Simulation summary

We ran RPBE//r2SCAN+rVV10 on the reaction Mg(C5H5)2(g) + H* → MgC5H5* + C5H6(g) (exchange with a surface group; the molecule's C atom bonds to the surface group's H atom, and the rest of the molecule stays on the surface) at a surface Ga atom on H-covered In₀.₂₅Ga₀.₇₅N(0001) surface (H on 3 of every 4 surface atoms, 1.11 nm² slab cell) (remark: not checked against measurements; one random arrangement of the alloy) and found that its activation barrier (largest rise from a minimum to a saddle) is 1.43 eV and its reverse barrier (largest rise from a minimum to a saddle) is 0.48 eV.
When the reaction O-GeH3* + NH3 → O-GeH2(NH2)* + H2 (co-reactant's ligand exchange; following O-H* + Ge2H6 → O-GeH3* + GeH4; the grafted Ge is bonded to one O of the surface; GeH3 = germyl) on α-cristobalite SiO2(101) with 4.9 single silanols per nm² (1.63 nm² cell) is calculated with HSE06-D3(BJ)//r2SCAN+rVV10 with a CCSD(T) cluster correction (remark: r2SCAN+rVV10 missed its lab check on barriers), the activation barrier (from the adsorbed state) is 1.98 eV, the transition-state energy (relative to the separated reactants) is 1.35 eV and the reverse barrier (from the adsorbed products) is 1.73 eV.
When the reaction H2S(g) → SH* + H* (dissociative adsorption; SH goes to the Ga atom and H to the P atom) at two bonded surface atoms (bare Ga and bare P) on clean (110) GaP (A_cell = 1.25 nm²) is calculated with RPBE//r2SCAN+rVV10 (remark: r2SCAN+rVV10 missed its lab check on barriers), the activation barrier (from the adsorbed state) is 0.81 eV, the transition-state energy (relative to the separated reactants) is 0.49 eV and the reverse barrier is 1.10 eV.
We ran r2SCAN+rVV10 on the reaction O-SnMe(NMe2)2* + H2O → O-SnMe(NMe2)(OH)* + HNMe2 (co-reactant's ligand exchange; following O-H* + SnMe(NMe2)3 → O-SnMe(NMe2)2* + HNMe2; the grafted Sn is bonded to one O and one OH of the surface) on hydroxylated rutile SnO2(110), with 4.7 terminal OH and 4.7 bridging OH per nm² (1.29 nm² cell) (remark: this method missed its lab check on barriers; a barrierless path may exist; a lower path may exist; no saddle was found; sensitive to the slab's thickness) and found that its activation barrier (from the adsorbed state) is 0.27 eV.
When the etch step *OH + *OH → *O + H2O(g) (H2O forming from OH and a neighbouring OH; once the site has reacted with 2 HF) on clean α-Al₂O₃(1-102) surface (A_cell = 1.22 nm²) is calculated with HSE06-D3(BJ)//r2SCAN+rVV10 (remark: not checked against measurements; the initial surface may have a lower form), the activation barrier is 1.63 eV.
We ran r2SCAN on r2SCAN+rVV10 geometries on the reaction Si-O + HF → Si-F + H-O of one molecule with one Si-O bond in glassy La₂Si₂O₇ (one scissile bond of 1.64 Å chosen for a low-energy product, 4 O around the attacked Si, 1 Si and 2 La around the leaving O at 96° and 108° to the scissile bond) (remark: barely checked against measurements; a learned potential made the glass; other bonds change too; probably about 0.2 eV too low, to judge by coupled cluster on molecules; the search is unsure in glasses with a metal; the highest of 2 saddles; includes the molecule's move from another atom, where it may react more easily; a higher saddle may lie on the way) and found that its activation barrier (from the molecule's lowest state beside the bond) is 1.10 eV.
When the reaction SiH2Br2(g) → SiH2Br* + Br* (dissociative adsorption; SiH2Br goes to the Ge rest atom and Br to the Ge adatom) at an adatom and the nearest rest atom (bare Ge and bare Ge) on 2×2 adatom structure of clean Ge(111) (in-plane supercell area 1.66 nm²) is calculated with HSE06-D3(BJ)//r2SCAN+rVV10 (remark: r2SCAN+rVV10 missed its lab check on barriers), the activation barrier (from the adsorbed state) is 0.30 eV, the transition-state energy (relative to the separated reactants) is -0.38 eV, the reverse barrier is 1.23 eV and the overall barrier (largest rise from any state to a later one) is 0.30 eV.
We ran HSE06-D3(BJ)//r2SCAN+rVV10 on the etch step (*C)2Si(OH)2 + H2O(g) → (*C)Si(OH)3 + *CH (H2O breaking the Si-C back bond; once the site has reacted with 1 H2O) on 4H-SiC(0001), with one H on each top Si atom (0.98 nm² cell) (remark: r2SCAN+rVV10 missed its lab check on barriers; on the hexagonally stacked one of this polytype's two terraces) and found that its activation barrier (from the adsorbed state) is 2.28 eV, its transition-state energy (relative to the separated reactants) is 1.89 eV and its reverse barrier is 2.32 eV.
When the reaction SiH3CH3(g) → SiH2CH3* + H* (dissociative adsorption) at the two atoms of one dimer (bare Ge and bare Ge) on clean Si(001)-2×1 with its outermost two layers replaced by Ge (in-plane supercell area 2.36 nm²) is calculated with rev-vdW-DF2//r2SCAN+rVV10 (remark: r2SCAN+rVV10 missed its lab check on barriers; a lower path may exist), the activation barrier (from the adsorbed state) is 0.76 eV, the transition-state energy (relative to the separated reactants) is 0.37 eV, the reverse barrier is 1.59 eV and the overall barrier (largest rise from any state to a later one) is 0.76 eV.
We ran RPBE//r2SCAN+rVV10 on the reaction O-H* + ZnEt2 → O-ZnEt* + C2H6 (first ligand exchange) on OH- and H-covered GaAs(110), each outermost Ga bearing one OH and each outermost As one H (in-plane supercell area 1.35 nm²) (remark: r2SCAN+rVV10 missed its lab check on barriers) and found that its activation barrier (from the adsorbed state) is 0.88 eV, its transition-state energy (relative to the separated reactants) is 1.26 eV, its reverse barrier (from the adsorbed products) is 1.79 eV and its overall barrier (largest rise from any state to a later one, desorption included) is 1.26 eV.
When the reaction Zn(CH3)2(g) → ZnCH3* + CH3* (dissociative adsorption; ZnCH3 goes to the Sb atom and CH3 to the In atom) at two bonded surface atoms (bare In and bare Sb) on clean InSb (110) facet (in-plane supercell area 1.80 nm²) is calculated with rev-vdW-DF2//r2SCAN+rVV10 (remark: r2SCAN+rVV10 missed its lab check on barriers; a lower path may exist), the activation barrier (from the adsorbed state) is 0.60 eV, the transition-state energy (relative to the separated reactants) is 0.09 eV, the reverse barrier is 0.74 eV and the overall barrier (largest rise from any state to a later one) is 0.60 eV.
We ran HSE06-D3(BJ)//r2SCAN+rVV10 on the reaction GaCl3(g) + NH2* → NH(GaCl2)* + HCl(g) (exchange with a surface group; the two bonds swap partners) at a surface Al atom on H-terminated AlN(0001) apart from the reaction site (H coverage of 3/4 monolayer, adjacent Al-H group, surface supercell of 1.00 nm²) (remark: not checked against measurements; a higher saddle may lie on the way; a lower path may exist; no saddle was found; the surface rearranged as it relaxed) and found that its activation barrier (from the start of the path) is 3.25 eV.